Calculated properties

Within PET-OMat-S (machine-learned potential), Ca8Zn6CdGa (Cmmm) (remark: without LO-TO splitting) is found to have an ω_max(Γ) of 183 cm-1.

Within PET-OMAD-S (machine-learned potential), InAl₂P₂Bi (Imm2, orthorhombic) (remark: without LO-TO splitting) is found to have an ω_max(Γ) of 409 cm-1.

Zn₂Au₇ (P-31m, trigonal) was studied in SevenNet-l3i5 (machine-learned potential) (remark: without LO-TO splitting), where its ω_max(Γ) equals 176 cm-1.

Within PET-OMAD-S (machine-learned potential), Sc₄AlC₂Pb (P-6m2, hexagonal) (remark: without LO-TO splitting) is found to have an ω_max(Γ) of 518 cm-1.

Cu₈Co (I4/mmm, tetragonal) was studied in EAM (force field) (remark: without LO-TO splitting), where its ω_max(Γ) equals 246 cm-1.

ZnMgPI (Pmm2, orthorhombic) was studied in MACE-MPA-0 (machine-learned potential) (remark: without LO-TO splitting), where its ω_max(Γ) equals 348 cm-1.

AcCd2BiO6 (R3) was studied in DFT-PBEsol (remark: without LO-TO splitting), where its ω_max(Γ) equals 573 cm-1.

Within DFT-PBEsol, In₄Pd₅Ni (C2/m, monoclinic) (remark: without LO-TO splitting) is found to have an ω_max(Γ) of 228 cm-1.

Cd₇S₂SeTe₄ (R3m, rhombohedral) was studied in SevenNet-l3i5 (machine-learned potential) (remark: without LO-TO splitting), where its ω_max(Γ) equals 180 cm-1.

Within MACE-MPA-0 (machine-learned potential), Ga₂O₆BrCl (R3m, rhombohedral) (remark: doubtful: it relaxed to a cell whose proportions differ from the given one's by over 8%; without LO-TO splitting) is found to have an ω_max(Γ) of 898 cm-1.

Within PET-OMat-S (machine-learned potential), WTiGe (P4/nmm, tetragonal) (remark: without LO-TO splitting) is found to have an ω_max(Γ) of 271 cm-1.

Within PET-MAD-S 1.6 (machine-learned potential), In₄Sb (P-3m1, trigonal) (remark: without LO-TO splitting) is found to have an ω_max(Γ) of 104 cm-1.

Within SevenNet-0 (machine-learned potential), Hf₄BO₃ (Pm-3m, cubic) (remark: without LO-TO splitting) is found to have an ω_max(Γ) of 621 cm-1.

Within r2SCAN+D3(BJ), C₂₂H₁₈N₂O₂S₄ (P2₁/c, monoclinic) (remark: without LO-TO splitting) is found to have an ω_max(Γ) of 3188 cm-1.

Hf3In (P63/mmc) was studied in optB86b-vdW (remark: without LO-TO splitting), where its ω_max(Γ) equals 161 cm-1.

Ca₂PI (P3m1, trigonal) was studied in PET-OMat-S+D3(BJ) (machine-learned potential) (remark: without LO-TO splitting), where its ω_max(Γ) equals 261 cm-1.

Within MACE-MPA-0 (machine-learned potential), Sn₂Al₃MnY₃ (P-62m, hexagonal) (remark: without LO-TO splitting) is found to have an ω_max(Γ) of 278 cm-1.

Within PET-OMat-S (machine-learned potential), Zn₃NiTi₈ (P4/mmm, tetragonal) (remark: without LO-TO splitting) is found to have an ω_max(Γ) of 282 cm-1.

Within GFN1-xTB (tight binding), In₂PAs (Pm, monoclinic) (remark: without LO-TO splitting) is found to have an ω_max(Γ) of 335 cm-1.

Within PET-OMat-S+D3(BJ) (machine-learned potential), Al₂In₄SbAs₅ (P3m1, trigonal) (remark: without LO-TO splitting) is found to have an ω_max(Γ) of 347 cm-1.

Al₂NaKGe₂ (P4mm, tetragonal) (at 6 GPa) was studied in DFT (r2SCAN) (remark: without LO-TO splitting), where its ω_max(Γ) equals 368 cm-1.

Within CHGNet 0.3.0 (machine-learned potential), PdMg₂ (Fm-3m, cubic) (remark: without LO-TO splitting) is found to have an ω_max(Γ) of 197 cm-1.

Within PET-MAD-S 1.6 (machine-learned potential), Bi₂BaN₂ (I4/mmm, tetragonal) (remark: without LO-TO splitting) is found to have an ω_max(Γ) of 271 cm-1.

β-BeO was studied in Tersoff (force field) (remark: without LO-TO splitting), where its ω_max(Γ) equals 1981 cm-1. In experiments on BeO (bromellite, P63mc), the highest zone-centre phonon is 1097 cm⁻¹ (Raman).

Within SevenNet-l3i5 (machine-learned potential), Hf₃WS₄Se₄ (R3m, rhombohedral) (remark: without LO-TO splitting) is found to have an ω_max(Γ) of 320 cm-1.

Within PET-OMat-S (machine-learned potential), La2Cu3Al4Ge (P-4m2) (remark: without LO-TO splitting) is found to have an ω_max(Γ) of 297 cm-1.

Within DFT (r2SCAN), V₂HfN (P4/nmm, tetragonal) (remark: without LO-TO splitting) is found to have an ω_max(Γ) of 524 cm-1.

AgAu3Bi4O8 (R-3m) was studied in DFT-PBEsol (remark: without LO-TO splitting), where its ω_max(Γ) equals 601 cm-1.

Within Stillinger-Weber (force field), Cd4ZnSTe4 (Cm) (remark: without LO-TO splitting) is found to have an ω_max(Γ) of 394 cm-1.

Within DFT (r2SCAN), an atomically thin sheet of K₂O (on the lattice of Tl2O) (remark: without LO-TO splitting) is found to have an ω_max(Γ) of 424 cm-1.

Ga₄Ca₂Ba (Immm, orthorhombic) was studied in SevenNet-0 (machine-learned potential) (remark: without LO-TO splitting), where its ω_max(Γ) equals 157 cm-1.

Within PET-MAD-S 1.6 (machine-learned potential), CsFr₃BrCl₃ (Amm2, orthorhombic) (remark: without LO-TO splitting) is found to have an ω_max(Γ) of 99 cm-1.